{"compound": "AlN(0001), with NH2 on three in four of the top Al atoms and NH3 on the rest", "system": "reaction Mo(MeCp)(CO)2(NO) → Mo(MeCp)(CO)(NO)* + CO (Mo(MeCp)(CO)2(NO) = dicarbonyl(methylcyclopentadienyl)(nitrosyl)molybdenum), 1.00 nm² cell, gas at 10 Pa", "method": "transition-state theory on HSE06-D3(BJ)//r²SCAN+rVV10", "remark": "r2SCAN+rVV10 missed its lab check on sticking probabilities; the polar slab has an unscreened field", "base-10 logarithm of the per-site net rate in s⁻¹ at 150 °C, assuming no competing reactions": -13.4, "base-10 logarithm of the per-site net rate in s⁻¹ at 250 °C, assuming no competing reactions": -11.1, "base-10 logarithm of the per-site net rate in s⁻¹ at 350 °C, assuming no competing reactions": -9.5, "base-10 logarithm of the per-site net rate in s⁻¹ at 450 °C, assuming no competing reactions": -8.3}
{"compound": "bare Si(100), with buckled dimers (p(2×2))", "system": "C atom (in C9H24HfN3; bonded to 3 H and N; one of 3 alike) of the adsorbed product of the step Hf(NEtMe)4 → Hf(NEtMe)3* + NEtMe*, coverage 0.85 per nm²", "method": "r²SCAN+rVV10", "remark": "the product may have lower forms", "C-H bond distance [Å]": 1.10, "C-N bond distance [Å]": 1.46, "z − z(top heavy atom of the adsorbate-free surface) [Å]": 2.2}